Computed values

Formula & Method & Remark & Adatom binding energy at the foot of the step, relative to the free atom (negative if bound) [eV] \\
\hline
Mo monomer at an A step (square microfacet) on Cu(111) & DFT (PBEsol) & the same calculation in r2SCAN+rVV10 missed its lab check on metal adatoms; the adatom is metastable, as it's lower once it enters or rearranges the surface & -3.924 \\
a single Rh adatom at an A step (with a square microfacet), with Sn in every second site of its edge, of Rh(111) & r2SCAN+rVV10 & this method missed its lab check on metal adatoms; the slab's magnetism may be an artefact; the added element's arrangement is assumed & -5.316 \\
single Ir adatom at an A-type step on Ir(111) with Ti in every other edge site & r2SCAN+rVV10 & this method missed its lab check on metal adatoms; the added element's arrangement is assumed & -7.305 \\